At the SevenNet-l3i5 (machine-learned potential) level, V2Ta3Mo2C7 (R3m) (remark: without LO-TO splitting) shows a highest Γ-point phonon frequency of 683 cm⁻¹. At the r2SCAN meta-GGA level, Be4Mg2SeTe5 (Cm) shows an E_f of -0.7 eV/atom. At the SevenNet-0 (machine-learned potential) level, RbKNaAgF6 (No. 216) (remark: without LO-TO splitting) shows a highest Γ-point phonon frequency of 459 cm⁻¹. According to HISS, Sc5Ge3 (No. 193) has a calculated bandgap energy of 0.0 eV.